Calculated properties

Formula	Theory	Remark	Energy change of the surface reaction, each species adsorbed on its own [eV]
the reaction CHC* + O* → C2* + OH* on Ru(10-15)	RPBE//rev-vdW-DF2	not checked against measurements	0.39